Simulation summary

NiFe3 (space group P6_3/mmc), at 8 gigapascals | DFT (PBEsol) | lattice parameter a 4.835 Å | cell parameter along the c axis 3.880 Å | mass per unit volume 9.566 g/cm3 | ⟨dNN⟩ 2.386 Å | average nearest-neighbor distance at the 12-coordinate Fe site 2.402 Å
B4BiAsSb2 (space group Amm2) | MACE-MPA-0 (machine-learned potential) | compression modulus 101 GPa
Bi5InSr2 (space group I4/mmm) | HSE06 hybrid DFT | compression modulus 43 GPa
Ru4La2GeSb3 (space group P-4m2) | mBEEF | computed bandgap 0.00 eV
NaCoBa2N (space group P4/mmm) | PET-OMat-S (machine-learned potential) | cell volume per atom 25.9 Å³ per atom
SnCd2Se3S (space group Cm), uniaxially strained by +1.2% along [001] | HSE06 hybrid DFT | computed lowest direct bandgap 2.166 eV | hole eff. mass (directional harmonic avg.) 0.466 m0 | energy relative to the unstrained structure 0.276 meV atom⁻¹ | applied uniaxial stress (σ > 0 for tension) 0.373 GPa
PtCo2Nb (space group P4/mmm) | r2SCAN meta-GGA | mass per unit volume 12.78 g/cm3 | ⟨dNN⟩ 2.632 Å | lattice parameter a 3.810 Å | cell parameter along the c axis 3.632 Å | average nearest-neighbor distance at the 12-coordinate Nb site 2.653 Å
TiAu4 (space group Pnma), +1.5% biaxial strain in the (001) plane | EAM (force field) | cell volume per atom 17.7 Å³ per atom
ordered AlP0.5As0.5 (space group P-4m2) | rev-vdW-DF2 | cell volume per atom 22.0 Å³ per atom
NiPt2Zr3Ge3 (space group P3m1), using the Ti3Pt2NiGe3 cell parameters | HSEsol+SOC | computed bandgap 1.15 eV
BaSr2CaS4 (space group Cmmm), -3% biaxial strain in the (001) plane, other dimensions held | MS0 | hole eff. mass (directional harmonic avg.) 0.584 m0 | energy relative to the unstrained structure 22.16 meV atom⁻¹ | average in-plane normal stress (+ tensile, − compressive) -4.362 GPa
Ga2In3Na3N6 (space group P-6) | DFT (PBEsol) | computed bandgap 0.00 eV
BiLaKCsS4 (space group P2/m), using the CsKLaBiSe4 cell parameters | PBEsol+D3(BJ) | computed bandgap 1.76 eV
Sn4CuCoNi2 (space group P-3m1) | r2SCAN meta-GGA | compression modulus 118 GPa
Tl2SCl4Br2 (space group I4/mmm) | DFT (PBEsol) | computed bandgap 1.56 eV
Ca2Li2STeF2 (space group P4mm) | B3LYP | computed bandgap 3.28 eV